Calculated properties

Task: estimate the r2SCAN meta-GGA result for UNiSb₂ (P4/nmm, no. 129).
Answer: absorption of a small sphere in water (400 to 700 nm) 16 μm²/μm³ and absorption of a small sphere in water (700 to 1350 nm) 4.9 μm²/μm³

Task: estimate the r2SCAN+rVV10 result for Na2Ce2NpS6 (C2/m).
Answer: site moments (Ce) 0.94 μB and site moments (Np) 3.00 μB

Task: estimate the r2SCAN meta-GGA result for Ba₈PtAs₂ (C2/m, no. 12).
Answer: states at the Fermi level 0.72 per eV per atom

Q: What does r2SCAN+rVV10 give for AlTe (R-3m)?
A: The field gradient Vzz (Al) is -3.48 ×10²¹ V/m², the field gradient's asymmetry (Al) is 0.00, the quadrupole coupling size (Al) is 12.3 MHz, the highest NQR line (Al) is 3.70 MHz, the field gradient Vzz (Te) is -14.4 ×10²¹ V/m² and the field gradient's asymmetry (Te) is 0.00.

Q: What does r2SCAN+rVV10 give for MgMnIn4Se8 (R3m)?
A: The bulk modulus is 62 GPa.

Task: estimate the r2SCAN meta-GGA result for ScGaTeO₆ (P3̄1c, no. 163).
Answer: electron mass (in the ab plane) 1.4 m_e and electron mass (along c) 1.2 m_e

Task: estimate the r2SCAN+rVV10 result for InTcI₆ (C2/m, no. 12).
Answer: mean electron effective mass 2.50 electron masses

Task: estimate the r2SCAN meta-GGA result for Y3Mg9Ag2 (Immm).
Answer: states at the Fermi level per eV per atom of its element (Y 4d) 1.61 and states at the Fermi level per eV per atom of its element (Ag 4d) 0.037

Q: What does r2SCAN meta-GGA give for Na2RaSn (Pmmn)?
A: The plasma frequency is 0.39 eV, the rms Fermi velocity is 3.13 ×10⁵ m/s, the lowest plasma frequency is 0.24 eV, the highest plasma frequency is 0.53 eV and the resistivity times mean free path along best axis is 684 ×10⁻¹⁶ Ω m².

Q: What does r2SCAN meta-GGA give for Na₄PbCe₃S₈ (R3̄m, no. 166)?
A: The sizes of spin moments (with spin-orbit coupling, Ce) is 0.70 μB and the net spin moment (with spin-orbit coupling) is 0.66 μB per formula unit.

Q: What does r2SCAN+rVV10 give for La₂PTe (R3m, no. 160)?
A: The permittivity at 633 nm (ε1) is 7.7 and the permittivity at 633 nm (ε2) is 3.7.

Task: estimate the r2SCAN shifted to the HSE06 gap result for Na₂NbF₆ (P4₂/mnm, no. 136).
Answer: computed onset above band gap 5.42 eV, onset of direct absorption at 10 per μm 8.00 eV, direct absorption at 589 nm 0.00 per μm and efficiency of an ideal solar cell 0.5 μm thick by direct absorption 0.8 %